## Al2CuZn in R-3m, #166
r²SCAN results
copper 3d occupation number per atom: 9.7
Cu 3d-band center vs. E_F (occupied states): -3.85 eV
zinc 3d occupation number per atom: 9.9
Zn 3d-band center vs. E_F (occupied states): -7.97 eV
aluminum 3p occupation number per atom: 2.6
Al 3p-band center vs. E_F (occupied states): -4.38 eV